Calculated properties

CaSbO₄ (P1̄); DFT-HSE06; volume per atom: 14.2 Å3/atom
W₂HfTiSi₂Ge₆ (C2); PET-OMat-S (machine-learned potential); K_0: 147 GPa
PbFe₂HfO₆ (Amm2), H(O) defect (next to 1 Fe and 1 Hf), 16.7% H; TPSSh (remark: not the ground state); calculated largest energy gap near the Fermi level: 1.369 eV; calculated E_gap (HOMO-LUMO): 1.369 eV; total spin magnetic moment of the cell: 9 μ_B; maximum local spin moment: 4.010 μ_B
In₅N₂PAs₂ (Cm); DFT-r2SCAN; N(E) within ~0.4 eV of E_F: 0.033 states/eV per atom
LaRu₂GeP (I4mm), neutral Laᵢ defect, 25-atom cell, from the pure elements; PET-OMat-S (machine-learned potential); energy of formation: 6.11 eV
CsMgBi (P4/nmm), (100) facet, 5.0 Å film; HSE12s; E_vac − E_VBM: 2.78 eV
Hf₄PdCu (P4/mmm), (110) facet, 11.2 Å film; N12; workfunction: 3.56 eV
NaAuI₃ (C2/m); DFT-PBEsol; enthalpy of formation: -0.69 eV atom⁻¹
Ra₂Sn (Fm3̄m), (111) facet, 14.7 Å film; HSEsol; E_vac − E_VBM: 2.21 eV
Zr₅Fe₂Pd (I4/mcm), Ni(Fe) defect, 1 in 8; DFT-r2SCAN; length of lattice vector a: 7.283 angstrom; c-axis length: 11.22 angstrom; mean dopant-site bond length (CN = 9): 2.734 angstrom; volumetric strain based on volume per atom: 0.222 %
InAl2P2As (P63mc), (10-10) surface, 10.4 Å film; DFT-HSE06; E_vac − E_VBM: 5.27 eV
Sc₃C (R3̄m), neutral v(C) defect, 36-atom cell; DFT-HSE06; N(E) within ~0.4 eV of E_F: 0.881 states/eV per atom
RuSn3Pb5 (Amm2); DFT-r2SCAN; K_0: 49 GPa
Cu3Au-type PdCu₃, Bi(Pd) defect, 1 in 8; r2SCAN+SOC (remark: doubtful: it includes the strain energy of another functional's geometry); substitution energy: 1.69 eV
beta-SrHN, (010) facet, 3.9 Å film; DFT-HSE06; electron affinity χ: 1.40 eV
ZrPt₂S₃Se₃ (P3m1), Te(Se) defect (site 2 of 3), 1 in 12; BEEF-vdW (remark: doubtful: it relaxed to a cell whose proportions differ from the given one's by over 8%); substitution energy: 0.22 eV